Cs3MgMn2Cl9 [R3m] by HSE06 => sizes of the largest moments within atomic spheres (Mn) 4.48 μB
CrTiF6 [P-1] by HSE06 => sizes of the largest moments within atomic spheres (Cr) 2.44 μB, sizes of the largest moments within atomic spheres (Ti) 0.72 μB